DFT results

Compound, Symmetry, System, Functional, Remark, Result
cubic intermetallic Mo3Rh, Pm-3n, -, DFT-r2SCAN, -, bulk modulus K 280 GPa
cubic intermetallic ZrAg2In, Fm-3m, "neutral Zr vacancy (V_Zr), 32-site supercell, all Δμ = 0 relative to the elemental phases", PET-OMat-S (machine-learned potential), -, E_f 0.52 eV
ScPd5In2, I4/mmm, "neutral Sc vacancy, 32-atom cell", DFT-PBEsol, -, density of states within about 0.4 eV of the Fermi energy 0.424 states/eV per atom
orthorhombic technetium phosphide TcP3(010) slab, Pnma, 7.7 Å slab, DFT-r2SCAN, -, WF 4.69 eV
monoclinic calcium yttrium zirconium phosphide CaY2ZrP4, P2/m, "substitutional Ti impurity at the Y site (Ti_Y) (site 2 of 2), 1 of 8 replaced", DFT-r2SCAN, -, substitution energy E_sub 1.08 eV
hexagonal magnesium vanadium gallium carbide MgV4GaC2, P-6m2, "neutral C vacancy (Vac_C), 32-site supercell, all Δμ = 0 relative to the elemental phases", DFT-r2SCAN, -, E_f 3.11 eV
trigonal W2CrS4Se2, P3m1, "neutral Se antisite on the W site (Se_W) (site 2 of 2), 36-atom host supercell", rVV10, doubtful, calculated energy gap between occupied and unoccupied states 0.176 eV
monoclinic strontium tantalum fluoride SrTaF7(010) slab, P21/m, 3.6 Å slab, DFT-HSE06, -, calculated band gap Eg 8.15 eV
Rh4CoNi4, I4/mmm, "(100) surface, 7.6 Å film", DFT-PBEsol, doubtful, E_surf 2.41 J/m2
hexagonal intermetallic NbCo(10-10) slab, P63/mmc, 4.3 Å slab, DFT-r2SCAN, doubtful, E_surf 2.68 J/m2
tetragonal intermetallic MnFe3Pt2Al6, I4mm, -, DFT-PBEsol, -, calculated density 8.604 g/cm^3; average distance from each atom to its closest neighbor 2.486 Å; lattice constant a 4.155 Å; c lattice constant 17.32 Å; mean nearest-neighbour (NN) distance of iron for a coordination number of 14 2.663 Å; mean nearest-neighbour (NN) distance of manganese for a coordination number of 14 2.670 Å
fluorite-type HgF2(110) slab, -, 9.8 Å slab, DFT-HSE06, -, E_vac − E_VBM 8.40 eV